Crystal  Space group  Theory  Calculated minimum vertical gap between the valence and conduction bands [eV]  Calculated Eg (with SOC) [eV]  Calculated minimum vertical band gap in the presence of SOC [eV]
Pt3Ca2O8  C2/m  HSE  3.27  3.21  3.30